Simulation summary

Calculations on tetragonal P42/nmc Hf0.5Zr0.5O2 with Ti substituting 18.8% of the cations (relaxed lattice parameters and positions (zero stress), one Hf13Zr13Ti6O64 SQS, no configurational averaging) with r²SCAN+rVV10 (remark: this method missed its lab check; the tetragonal cell is distorted, and is tetragonal only on average) yield a ΔE relative to the polar Pca2_1 phase of 11.8 meV per formula unit.